HSE06 gives V_Nb (q = 0) in PdNbTa (P4/nmm, No. 129) (24-atom cell) a density of states within about 0.4 eV of the Fermi level of 0.579 states/eV per atom.

optB88-vdW predicts that Sb_Pt (q = 0) (next to 11 Pt and 1 Sb) in Pt8Sb (I4/mmm, No. 139) (27-atom cell) has a density of states within about 0.4 eV of the Fermi level of 0.821 states/eV per atom.

HISS gives 1T-TiTe2 a density of states within about 0.4 eV of the Fermi level of 0.238 states/eV per atom.

optB86b-vdW predicts that Ir2SrB2 (Fddd, No. 70) has a density of states within about 0.4 eV of the Fermi level of 0.195 states/eV per atom.

PBEsol predicts that Ag_Ru in Ir6RuCr (P4/mmm, No. 123) (1 in 4) (remark: doubtful) has a density of states within about 0.4 eV of the Fermi level of 0.897 states/eV per atom, a spin polarisation near the Fermi level of 2.80 %, a net spin moment of the cell of 1.097 μB and a largest spin moment on one atom of 1.195 μB.

HSE06 predicts that Au3Pt (Pmm2, No. 25) has a density of states within about 0.4 eV of the Fermi level of 0.309 states/eV per atom.

SCAN+rVV10 gives Pd_Ag (next to 9 Ag and 3 Al) in Al2Cu3Ag2 (P3m1, No. 156) (6.25% Pd) (remark: doubtful: differences from other cells or methods may come from unequal k-meshes, smearings or other settings) a density of states within about 0.4 eV of the Fermi level of 0.249 states/eV per atom.

PBEsol predicts that Sc_Sr in Cu2LaSrAs2 (P-3m1, No. 164) (1 in 4) has a density of states within about 0.4 eV of the Fermi level of 0.471 states/eV per atom.

PBEsol predicts that HfPtAl (P-62m) has a density of states within about 0.4 eV of the Fermi level of 0.360 states/eV per atom.

r2SCAN predicts that Te_P in Ir8BaP4 (P-1, No. 2) (1 in 8) has a density of states within about 0.4 eV of the Fermi level of 0.410 states/eV per atom.

HSE06 gives Sn7Ti10 (P-31m, No. 162) a density of states within about 0.4 eV of the Fermi level of 0.594 states/eV per atom.

optB88-vdW gives Pt_Si (q = 0) in GaPtSi (P4/nmm, No. 129) (24-atom cell) a density of states within about 0.4 eV of the Fermi level of 0.378 states/eV per atom.

PBEsol predicts that a neutral Rh vacancy (next to 12 Rh) in Rh7Al (Fm-3m) (32-atom cell) has a density of states within about 0.4 eV of the Fermi level of 1.016 states/eV per atom.

r2SCAN gives SrCu2O3 (Pmmn) a density of states within about 0.4 eV of the Fermi level of 0.294 states/eV per atom.

EV93 gives Ni4PdFe3 (Pmma, No. 51) a density of states within about 0.4 eV of the Fermi level of 0.766 states/eV per atom, a spin polarisation near the Fermi level of -58.90 % and a largest spin moment on one atom of 2.910 μB.

optB88-vdW gives rutile VO2 a density of states within about 0.4 eV of the Fermi level of 0.539 states/eV per atom, a spin polarisation near the Fermi level of 83.26 % and a largest spin moment on one atom of 1.018 μB.

PBEsol+D3(BJ) gives As substituting for O in CdO (Fm-3m) (12.5% As) a density of states within about 0.4 eV of the Fermi level of 0.279 states/eV per atom.

rev-vdW-DF2 predicts that Zn_Al (next to 3 Al, 8 Ru and 3 Ti) in Al3PtRu4Ti2 (Cm, No. 8) (1 in 9) has a density of states within about 0.4 eV of the Fermi level of 0.432 states/eV per atom.

r2SCAN gives Cr_Pt in L12 Cu3Pt (1 in 8) (remark: doubtful: the average over energy may be far from the value at the Fermi level itself, and can even change the other way) a density of states within about 0.4 eV of the Fermi level of 0.423 states/eV per atom.

r2SCAN predicts that V_Pt (q = 0) (site 2 of 5) in Pt8Y2P (Cm, No. 8) (33-atom cell) has a density of states within about 0.4 eV of the Fermi level of 0.447 states/eV per atom.

GAM predicts that Li_Ti (12-fold site) in Ti5Se4 (I4/m, No. 87) (10% Li) has a density of states within about 0.4 eV of the Fermi level of 0.709 states/eV per atom.

r2SCAN+rVV10 gives V_Al (q = 0) (12-fold site) in Al3Co (P-3m1, No. 164) (36-atom cell) a density of states within about 0.4 eV of the Fermi level of 0.494 states/eV per atom, a spin polarisation near the Fermi level of -27.59 % and a largest spin moment on one atom of 1.080 μB.

r2SCAN+SOC predicts that Ag_In in In2PtSc (Cmcm, No. 63) (1 in 16) has a density of states within about 0.4 eV of the Fermi level of 0.373 states/eV per atom.

r2SCAN+rVV10 predicts that Nb3Ge2 (P4/mbm, No. 127) has a density of states within about 0.4 eV of the Fermi level of 0.525 states/eV per atom.

PBEsol predicts that SnZnIrSr (R3m, No. 160) has a density of states within about 0.4 eV of the Fermi level of 0.452 states/eV per atom.

r2SCAN gives L10 CuAu (P4/mmm, No. 123) a density of states within about 0.4 eV of the Fermi level of 0.282 states/eV per atom.

PBEsol predicts that IrSrO4 (C2/c, No. 15) has a density of states within about 0.4 eV of the Fermi level of 0.722 states/eV per atom.

vdW-DF-cx predicts that a neutral Al vacancy (next to 10 Al and 2 Ni) in NiAl8 (I4/mmm) (27-atom cell) (remark: doubtful) has a density of states within about 0.4 eV of the Fermi level of 0.458 states/eV per atom.

HSE06 predicts that NbW2TiO8 (Cmm2, No. 35) has a density of states within about 0.4 eV of the Fermi level of 0.246 states/eV per atom.

r2SCAN+D3(BJ)-ATM gives V_Ta (q = 0) (site 3 of 3) in Nb2Ta6CN3 (P2/m, No. 10) (24-atom cell) a density of states within about 0.4 eV of the Fermi level of 0.397 states/eV per atom.

HSE06 predicts that As_Si (site 1 of 2) in PdIrNb2Si2 (Pmc21, No. 26) (1 in 8) has a density of states within about 0.4 eV of the Fermi level of 0.379 states/eV per atom.

r2SCAN gives Si_i (q = 0) in Al3Mn2Si2 (Cm, No. 8) (35-atom cell) (remark: doubtful: a label or description may not fit the structure that was computed) a density of states within about 0.4 eV of the Fermi level of 0.257 states/eV per atom, a net spin moment of the cell of 0.000 μB and a largest spin moment on one atom of 0.000 μB.